First-principles data

Within r2SCAN, an upper bound, SrFe2O4 (Cm) is found to have a depth of the polar well of 2.1 meV per atom and a barrier to reversing the polarisation of 2.1 meV per atom.

Mg(OH)$_2$·H$_2$O (P1) was studied in r2SCAN+rVV10, where its depth of the polar well equals 140.1 meV per atom and its barrier to reversing the polarisation equals 140.1 meV per atom.